According to r2SCAN meta-GGA, NdNiIn4 (Cmcm) has a shear modulus of 35 GPa and a Young's modulus of 92 GPa.
At the r2SCAN+U level, Ba15SrCu8O24 (#5) shows a shear modulus of 42 GPa and a Young's modulus of 109 GPa.
According to r2SCAN+U, CoMnAs2O6 (#15) has a shear modulus of 36 GPa and a Young's modulus of 89 GPa.
According to r2SCAN meta-GGA, MgSbF5 (#14) has a shear modulus of 29 GPa and a Young's modulus of 73 GPa.
According to r2SCAN+U, NdMnO4 (#141) has a shear modulus of 40 GPa and a Young's modulus of 110 GPa.
According to r2SCAN meta-GGA, TiPt2Cu (#59) has a shear modulus of 81 GPa and a Young's modulus of 217 GPa.
According to r2SCAN+U, BaFe2O(PO4)2 (Pnma) has a shear modulus of 36 GPa and a Young's modulus of 93 GPa.
At the r2SCAN+rVV10 level, Na15Ba12AgAs16 (#8) shows a shear modulus of 25 GPa and a Young's modulus of 61 GPa.